DFT results

LAK on r2SCAN geometries run on reduced-density amorphous InGaZnO4 (ρ = 5.24 g cm⁻³), O atom (bonded to 2 Ga and 1 Zn; 2.99 Å from the defect) at an O vacancy (charge 0; the missing O was bonded to 2 In and 1 Zn; nearest metals In at 1.6 Å, In at 1.7 Å, Zn at 2.2 Å, Ga at 3.2 Å and Zn at 3.3 Å) (remark: such values missed their lab check; a learned potential made the glass) finished: ¹⁷O quadrupole coupling constant (C_Q) = 3.45 MHz